First-principles data

| Formula | Space group | Functional | Compression modulus [GPa] |
|---|---|---|---|
| BNTh | Cmcm | DFT (r2SCAN) | 197 |